Computed values

amorphous Ga-Zn-O with Ga:Zn = 1:2, O atom (neighbours Ga at 1.84 Å (which has 4 O), Ga at 1.92 Å (4 O), Zn at 1.97 Å (4 O), Zn at 2.42 Å (5 O)), defect-free, melt-quenched sample 1; DFT-r2SCAN (remark: not checked against measurements; a learned potential made the glass); initial-state ΔBE(O 1s) vs. the O mean in the defect-free film: 0.31 eV